Simulation summary

Task: estimate the DFT-r2SCAN result for rhombohedral Cs2SrV2O7 (R-3m, no. 166).
Answer: electron effective mass for density of states calculations 7.19 m0, m*e along the lightest axis 3.98 m0, electron effective mass in the heaviest direction 4.86 m0, interband spacing to the next-higher band at the electron band edge 0.29 eV, hole density-of-states effective mass 9.16 m0 and smallest principal effective mass of holes 6.09 m0